First-principles data

Task: estimate the DFT-r2SCAN result for interstitial hydrogen in low-density amorphous InGaZnO4 (5.24 g/cm³) (Zn–H–Zn bridge in charge state -1, bonds of 1.66 and 1.75 Å, min. H···O separation 2.79 Å) (remark: a learned potential made the glass; this method's wavenumbers just missed their lab check).
Answer: maximum harmonic vibrational wavenumber of H 1602 cm^-1 and net charge on H by Bader partitioning -0.44 e

Q: What does DFT-r2SCAN give for single hydrogen atom at an oxygen vacancy site in amorphous In-Ga-Zn oxide, cation ratio In:Ga:Zn = 1:1:2 (q = +1, H–Zn = 1.65 Å, H–In = 1.90 Å, nearest O at 2.77 Å from H) (remark: a learned potential made the glass; this method's wavenumbers just missed their lab check)?
A: The maximum harmonic vibrational wavenumber of H is 1566 cm^-1 and the net charge on H by Bader partitioning is -0.44 e.

Task: estimate the DFT-r2SCAN result for H_i defect in amorphous In-Ga-Zn oxide, cation ratio In:Ga:Zn = 1:4:1 (Ga–H–Ga bridge in charge state -1, bonds of 1.70 and 1.75 Å, min. H···O separation 2.42 Å) (remark: a learned potential made the glass; this method's wavenumbers just missed their lab check).
Answer: maximum harmonic vibrational wavenumber of H 1712 cm^-1 and net charge on H by Bader partitioning -0.49 e